Simulation summary

A surface Ru atom (bonded to 9 Ru, and to Cl and Mo of the adsorbate; 0.1 Å above the adsorbate-free surface's top heavy atom) beside the adsorbed product of the step MoOCl4 → MoOCl3* + Cl* on bare (0001)-oriented ruthenium surface (surface concentration Γ = 0.99 nm⁻²) was studied in PBEsol ΔSCF on r2SCAN+rVV10 geometries (remark: its lab check passed, but had no case like this; the product may have lower forms), where its Ru 3d5/2 core-electron binding energy (CEBE) from EF on a scale anchored to one measured line equals 279.81 eV and its Ru 3d5/2 CLS relative to the substrate component equals -0.18 eV.